Sc2Ni9Ga in P4/mmm, no. 123, (001) in-plane biaxial strain of +2.4% by PBEsol → cell volume per atom 12 Å³/atom
Cu4Ga in I4/m, no. 87 by PBEsol → cell volume per atom 12 Å³/atom
GaScO3 in R3m, no. 160 by LAK → cell volume per atom 12 Å³/atom
Pt5CuP in P4/mmm, no. 123, -2.4% axial strain in the [100] direction by BEEF-vdW → cell volume per atom 15 Å³/atom
In3GaAl6As6Sb4 in C2, no. 5 by HSE06 → cell volume per atom 27 Å³/atom
PbGe14Si in P3m1, no. 156, P = 3 GPa by r2SCAN → cell volume per atom 23 Å³/atom
LaRuPbSi in P21/m, no. 11 by PET-OMat-S (machine-learned potential) → cell volume per atom 23 Å³/atom
Dy2Pd3ZnSi4 in P-4m2, no. 115 by MACE-MPA-0 (machine-learned potential) → cell volume per atom 17 Å³/atom